DFT results

formula; space group; method; mean atomic volume [Å^3/atom]
Ga₂O₅Ta; I4/m, #87; r²SCAN; 12.2